Simulation summary

With rev-vdW-DF2//r2SCAN+rVV10, we obtain for the reaction O(surface) + Cl2(g) → 2 Cl(surface) + 1/2 O2(g) on restructured clean m-HfO2(001) after substituting 2 Cl for each of 2.8 O atoms per nm² (1.05 nm² supercell) (remark: not checked against measurements; a rebuilt layer, which a real surface needn't reach) an average reaction energy from zero to this coverage of -1.03 eV.